Calculated properties

Crystal	Space group	System	Theory	Remark	Result
MoSi2	I4/mmm, tetragonal	interstitial gallium diffusion	RPBE on r2SCAN geometries	not checked against measurements	barrier to migration parallel to the (001) plane 0.49 eV; migration barrier in all three dimensions 2.69 eV
HF2⁻ attack on a SiF3-OSi(OH)F2 cluster representing SiO2 with Si–O bond rupture in aqueous medium	-	1 M etchant, 3 more waters treated explicitly, associative channel	ωB97M-V/SMD//B3LYP-D4	this method missed its lab check	overall free-energy barrier ΔG‡ (25 °C, largest climb from the reactants or any earlier minimum, even an off-pathway one) 25.6 kJ/mol; log10 of the pseudo-first-order Eyring rate constant per bond in s⁻¹ at 25 °C and 1 mol/L etchant 8.3
Mo	Im-3m, cubic	(100) cleavage through a layer of interstitial F, fluorine sheet concentration 2.52/nm², equivalent to 1 in every 4 primitive planar cells, neutral supercell, split at an interlayer distance of 1.58 Å	r²SCAN	not checked against measurements; r2SCAN probably overstates the clean faces' magnetism	E_seg per F atom (bulk → relaxed cleavage surface, negative values weaken cohesion) -5.99 eV; relative change in relaxed work of separation with respect to the pure crystal -35.5 %; relaxed work of separation W_sep (both surfaces combined) 4.39 J/m²
SiO2	P41212	cleavage on the (101) plane, α-cristobalite structure, cut between atomic planes 0.43 Å apart, with O outermost on both sides	r2SCAN+rVV10 on r2SCAN geometries	not checked against measurements; may depend on the slab's thickness; the slab may have begun to change phase, so it may depend on the thickness; the clean faces are a reconstruction, which may need heat to form	relaxed W_sep (1×1 cell, total for the two surfaces) 1.903 J/m²
ZrBr4* → ZrBr3* + Br* on the Al-terminated D0₂₃ ZrAl3(110) surface	-	-	harmonic transition-state theory on r2SCAN+rVV10//rev-vdW-DF2	the same calculation in rev-vdW-DF2 missed its lab check on barriers	log10 of the forward rate constant in s⁻¹ at 200 °C 3.1; log10 of the forward rate constant in s⁻¹ at 300 °C 4.8; log10 of the forward rate constant in s⁻¹ at 400 °C 6.0; log₁₀(k_−1/s⁻¹), reverse step, per site with θ = 1 for each reacting adsorbate, T = 300 °C 7.6; log10 of the reactive uptake coefficient per gas-surface collision at T = 300 °C 0.0
amorphous indium gallium oxide with an atomic In:Ga ratio of 1:2	-	In atom (bonded to 5 O; to 6 O without the defect; 3.85 Å from the defect) at interstitial H (charge -1; as H on metal; nearest metals Ga at 1.5 Å, Ga at 1.9 Å, Ga at 2.8 Å, In at 3.0 Å and Ga at 3.1 Å)	r²SCAN	not checked against measurements; a learned potential made the glass; usually not the lowest form at this charge; without the cell's charged background, about 0.2 eV higher per unit of positive charge; with the core hole its sign may differ	initial-state contribution to the In 1s binding energy shift from the average over In atoms in the defect-free film 0.33 eV; initial-state In 1s core-level binding energy shift relative to the same atom in the defect-free structure 0.11 eV
first transition state in the aqueous cleavage of the Si-H bond of SiH(SiH3)(OH)-H (a cluster model of silicon) by HF	-	3 further explicit waters, etchant at 1 mol/L, associative path; at this point: Si-F forms and 2 H transfers	B3LYP-D4/C-PCM	-	distance between the central Si and the leaving H 1.486 Å; imaginary frequency magnitude 551 1/cm; interatomic distance r(Si-F) for the developing bond 1.972 Å; angle between the forming bond and the leaving-group bond 87 °
clean GaN(10-10) surface	-	ordered monolayer of the thiol C11H24OS (R-SH → RS* + H*, R = 11-hydroxyundecyl, H* on a surface anion)	BEEF-vdW on rev-vdW-DF2 geometries	this kind of calculation missed its lab check	SAM packing density with the lowest energy per adsorbate (2.43 vs 3.04 vs 4.06) 3.04 molecules/nm²
m-HfO2(-111) fluorinated to 18.3 F per nm²	-	ligand transfer F* + CCl4 → Cl* + CFCl3, which hands Cl to a top Hf atom (originally bonded to 5 F and 3 O), in-plane supercell area: 1.31 nm2	r2SCAN+rVV10	other bonds change too; the product has a lower form; the starting site has a lower form; the surface is metastable, as it has a lower form	length of the Cl–Hf bond formed in the reaction, in the product geometry 2.61 Å
amorphous indium zinc oxide with an atomic In:Zn ratio of 1:5	-	Zn atom (bonded to 4 O; 3.59 Å from the defect) (the lower in coupling of 2 such) at an O vacancy holding one H (charge +1; as H on metal; the missing O was bonded to 2 In and 2 Zn; nearest metals Zn at 2.0 Å, Zn at 2.0 Å, In at 2.2 Å, In at 2.9 Å and Zn at 3.2 Å)	HSE06 on r2SCAN geometries	such values missed their lab check; a learned potential made the glass	⁶⁷Zn NMR quadrupolar coupling parameter C_Q -19.7 MHz
amorphous In-Ga-Zn oxide (In:Ga:Zn = 1:3:2)	-	Ga atom (bonded to 4 O; 3.15 Å from the defect) at an O vacancy holding one H (charge +1; as H on metal; the missing O was bonded to 2 Ga and 1 Zn; nearest metals Ga at 1.8 Å, Zn at 2.0 Å, Ga at 2.8 Å, Zn at 3.3 Å and Ga at 3.5 Å)	r²SCAN	such values missed their lab check; a learned potential made the glass; includes a lasting rearrangement of the glass	C_Q(⁷¹Ga) 13.6 MHz; asymmetry η_Q of the quadrupole coupling tensor 0.87
amorphous indium zinc oxide with an atomic In:Zn ratio of 1:3	-	In atom (bonded to 5 O; to 6 O without the defect; 2.70 Å from the defect) at an O vacancy holding one H (charge -1; as H on metal; the missing O was bonded to 3 In and 1 Zn; nearest metals In at 1.6 Å, In at 2.0 Å, Zn at 2.3 Å, In at 2.7 Å and In at 3.6 Å)	LAK on r2SCAN geometries	such values missed their lab check, which had only other elements; a learned potential made the glass; it may ionize in a larger cell; metals trap two of the electrons, and in HSE06 such forms are almost never as stable as charge +1	¹¹⁵In C_Q -243 MHz